Simulation summary

r²SCAN+U predicts that the (011) surface of CoCrO4 (Cmcm) (ending in 4 O over Cr, from the bulk band edges) has a valence band maximum below the vacuum level of 7.58 eV. r²SCAN+rVV10 predicts that the (100) surface of AsPO4 (Pnma) (ending in O (out of PO) over P (out of PO) and 2 O, from the bulk band edges) has a valence band maximum below the vacuum level of 9.66 eV.